First-principles data

At the r2SCAN+rVV10 with HSE06 band edges level, AlInP2 (100) [zincblende (110)] on Ga2AsP (112) [zincblende (110)], coincidence cell 4 (remark: not checked against measurements) shows a band offset VBM(AlInP2) − VBM(Ga2AsP) of -0.46 eV and a band offset CBM(AlInP2) − CBM(Ga2AsP) of -0.04 eV.
At the r2SCAN+rVV10 level, Ba(110) on SrHfO3(001) (orthorhombic perovskite structure) shows an interface spacing of 1.79 Å.
According to dielectric-dependent PBE0, an a-Nb0.9In0.1O2.4/4H-SiC stack (remark: a learned potential made the glass) has a computed energy gap of the insulator of 5.232 eV.
At the r2SCAN+rVV10 level, CuAlTe2 (001) grown on AgIn5Se8 (001) shows an ideal work of separation (W_sep) of 0.23 J m-2, a shortest nearest-neighbor distance across the interface of 2.85 Å and an interfacial dipole of -0.48 eV.